* the reaction AlCl3* → AlCl2* + Cl* on Al/Sc-terminated Al3Sc(111) precovered with 2.5 acac per nm², 2.03 nm² cell, acac: acetylacetonate: rev-vdW-DF2 (remark: the barrier may be too high, as the path starts above the reactants' lowest state) Al-Cl distance in the transition state (breaking bond) 2.88 Å, magnitude of the transition state's imaginary frequency (rigid slab) 31 cm-1, net Bader charge on the adsorbate in the transition state -1.41 e, zero-point correction to the forward barrier -0.01 eV